DFT results

SnSiC<sub>2</sub> [P3m1], uniaxial strain ε = -2% along [0001] by DFT (PBEsol) -> mean transverse strain 0.327 %
La<sub>3</sub>In<sub>4</sub>Cl [I4/mcm] by r2SCAN+rVV10 (remark: doubtful: it includes the strain energy of another functional's geometry) -> energy of formation -1.10 eV per atom
RuBiO3 [Pm-3m] by DFT-LDA -> net moment 0.16 μB per atom
HfWN<sub>2</sub> [P3m1] by DFT (r2SCAN) -> lowest optical phonon at the zone centre (negative if imaginary) 84.11 cm⁻¹